Calculated properties

* orthorhombic platinum silicide, Ge_Si, 6.25% Ge doping: LDA electronic DOS in a window of about ±0.4 eV centered on the Fermi energy 0.239 states/eV per atom
* Si5C(100) in Imm2, no. 44, film thickness 5.3 Å: PBEsol average nearest-neighbor distance 2.026 Å, distance between the top and bottom atomic planes of the slab 4.266 Å, minimum interatomic distance 1.803 Å
* potassium sulfide(111) in Fm-3m, no. 225, film thickness 17.0 Å: TPSS ionization potential 3.2 eV
* aluminum antimonide in I-4m2, no. 119, at a (001) biaxial strain of +1.6%: HSE06@PBE theoretical max. energy gap near E_F 1.545 eV, theoretical E_LUMO − E_HOMO 1.545 eV; vs expt.: unstrained AlSb (F-43m): band gap 1.58 eV (indirect)